{"formula": "Al2SbAs", "sg": "P-4m2", "case": "Ta_Al, atomically ordered alloy", "xc": "r²SCAN+rVV10", "closest tantalum–arsenic distance, charge state +2 [Å]": 2.51, "distance of the Ta atom from the lattice site, charge +2 [Å]": 0.09, "closest tantalum–arsenic distance, charge state +1 [Å]": 2.53, "distance of the Ta atom from the lattice site, charge +1 [Å]": 0.19, "closest tantalum–arsenic distance, charge state 0 [Å]": 2.57, "distance of the Ta atom from the lattice site, charge 0 [Å]": 0.10}